When the reaction Hhfac → hfac* + H* (by O-H scission, opening one of the surface's Si-O bonds; Hhfac = hexafluoroacetylacetone (enol)) on amorphous SiO2 surface bearing 4.1 OH groups per nm² (surface cell area 1.45 nm², p = 10 Pa) is calculated with transition-state theory on ωB97M-V//r2SCAN+rVV10 (remark: r2SCAN+rVV10 missed its lab check on sticking probabilities; one patch of a glass that a learned potential made; the slab has a lower form; with estimated vibrations), the log10 of the rate constant of the reaction from the adsorbed state in s⁻¹ (250 °C) is 1.0.

When the reaction Ru(EtCp)(dmpd) → Ru(EtCp)* + dmpd* (Ru(EtCp)(dmpd) = (2,4-dimethylpentadienyl)(ethylcyclopentadienyl)ruthenium) at a full inhibitor layer of pyridine (bound by pyridine → C5H4N* + ½ H2; 4.5 per nm²), less one molecule per cell, on clean (100) surface of TiN (surface cell area 1.78 nm², p = 10 Pa) is calculated with transition-state theory on rev-vdW-DF2//r2SCAN+rVV10 (remark: not checked against measurements; a structure isn't fully relaxed; from a constrained structure, not a true saddle; its electronic state is in doubt; with estimated vibrations), the log10 of the rate constant of the reaction from the adsorbed state in s⁻¹ (250 °C) is -56.7.

We ran transition-state theory on rev-vdW-DF2//r2SCAN+rVV10 on the reaction Hf(NEtMe)4 → Hf(NEtMe)3* + NEtMe* (Hf(NEtMe)4 = tetrakis(ethylmethylamido)hafnium) on bare Pt(111) (1.07 nm² cell, gas at 10 Pa) (remark: this method missed its lab check on sticking probabilities; crowded by its periodic images; its electronic state is in doubt; the saddle may be that of another motion) and found that its log10 of the rate constant of the reaction from the adsorbed state in s⁻¹ (250 °C) is 8.2.

We ran transition-state theory on ωB97M-V//r2SCAN+rVV10 on the reaction O-H* + Ru(cymene)(chd) → O-Ru(chd)(cymene·H)* (Ru(cymene)(chd) = (1,3-cyclohexadiene)(p-cymene)ruthenium) on β-Si3N4(0001) slab carrying 6.0 OH and 6.0 NH surface groups per nm² (surface cell area 1.50 nm², p = 10 Pa) (remark: r2SCAN+rVV10 missed its lab check on sticking probabilities; a lower path may exist; the saddle may be that of another motion; the slab has a lower form; with estimated vibrations) and found that its log10 of the rate constant of the reaction from the adsorbed state in s⁻¹ (250 °C) is -5.7.

When the reaction Hf(NEtMe)4 → Hf(NEtMe)3* + NEtMe* (Hf(NEtMe)4 = tetrakis(ethylmethylamido)hafnium) at a full inhibitor layer of butanethiol (bound by BuSH → C4H9S* + ½ H2; 5.7 per nm²) on clean (0001) surface of ruthenium (surface cell area 1.57 nm², p = 10 Pa) is calculated with transition-state theory on rev-vdW-DF2//r2SCAN+rVV10 (remark: not checked against measurements; a surface atom is drawn up, over an unknown barrier; from a constrained structure, not a true saddle; the top may be a constrained point on the way into the layer; with estimated vibrations), the log10 of the rate constant of the reaction from the adsorbed state in s⁻¹ (250 °C) is -62.5.

We ran transition-state theory on optB88-vdW//r2SCAN+rVV10 on the reaction [C6H6N]* + Hf(OtBu)4 → OtBu* + [C6H6N]Hf(OtBu)3 (Hf(OtBu)4 = tetrakis(tert-butoxo)hafnium) at a full inhibitor layer of aniline (bound by aniline → C6H6N* + ½ H2; 5.4 per nm²), less one molecule per cell, on clean (111) surface of copper (surface cell area 1.48 nm², p = 10 Pa) (remark: not checked against measurements; a higher saddle may lie on the way; a surface atom is drawn up, over an unknown barrier; an inhibitor lifts off the surface, over an unknown barrier; an unconfirmed saddle; with estimated vibrations) and found that its log10 of the rate constant of the reaction from the adsorbed state in s⁻¹ (250 °C) is -10.7.

When the reaction GaMe3 → GaMe2* + Me* (GaMe3 = trimethylgallium) at a full inhibitor layer of butanethiol (bound by BuSH → C4H9S* + ½ H2; 5.9 per nm²) on clean (110) surface of molybdenum (surface cell area 1.54 nm², p = 10 Pa) is calculated with transition-state theory on optB88-vdW//r2SCAN+rVV10 (remark: not checked against measurements; a higher saddle may lie on the way; from a constrained structure, not a true saddle; the inhibitors move aside, over an unknown barrier; the top may be a constrained point on the way into the layer; with estimated vibrations), the log10 of the rate constant of the reaction from the adsorbed state in s⁻¹ (250 °C) is -13.6.

When the reaction O-H* + HfCp2Me2 → O-Hf(C5H5)Me2* + CpH (HfCp2Me2 = bis(cyclopentadienyl)dimethylhafnium) at a full inhibitor layer of acetylacetone (enol) (bound by Hacac + OH* → C5H7O2* + H2O; 3.3 per nm²), less one molecule per cell, on amorphous HfO2 surface bearing 6.7 OH groups per nm² (surface cell area 1.19 nm², p = 10 Pa) is calculated with transition-state theory on ωB97M-V//r2SCAN+rVV10 (remark: not checked against measurements; from a constrained structure, not a true saddle; one patch of a glass that a learned potential made; with estimated vibrations), the log10 of the rate constant of the reaction from the adsorbed state in s⁻¹ (250 °C) is -30.3.